Calculated properties

formula & space group & system & method & remark & result \\
\hline
SiO$_{2}$ (amorphous) & - & one He atom, at one cell's lowest site, centred 3.03 Å from the nearest atom of the undisturbed glass, closest contact He to O 3.04 Å, at rest & r2SCAN+rVV10 & a learned potential made the glass & Bader effective charge of helium -0.01 e; maximum displacement magnitude among the glass matrix atoms 0.02 angstrom; strain energy of the glass network 0.00 eV \\
HfAl$_{2}$O$_{5}$ (amorphous) & - & one He atom, at one cell's lowest site, centred 2.37 Å from the nearest atom of the undisturbed glass, closest contact He to O 2.41 Å, at rest & r2SCAN+rVV10 & a learned potential made the glass & Bader effective charge of helium -0.04 e; maximum displacement magnitude among the glass matrix atoms 0.07 angstrom; strain energy of the glass network 0.02 eV \\
amorphous HfO2 & - & one He atom, at one cell's lowest site, centred 2.31 Å from the nearest atom of the undisturbed glass, closest contact He to O 2.39 Å, at rest & r2SCAN+rVV10 & a learned potential made the glass & Bader effective charge of helium -0.03 e; maximum displacement magnitude among the glass matrix atoms 0.09 angstrom; strain energy of the glass network 0.03 eV \\
Ga1 Sb1 & F-43m & interstitial helium at an intrinsic stacking fault on the (111) plane, charge 0 & r2SCAN meta-GGA & - & Bader charge on He at the most stable fault site -0.06 e; d$_{NN}$(He), lowest-energy fault site 2.807 angstrom; Bader charge of He far from the fault -0.07 e; shortest bond length of He in the bulk-like region away from the fault 2.696 angstrom; relaxation volume Ω$_{rel}$ in the bulk-like region distant from the fault 4.4 Å^3 \\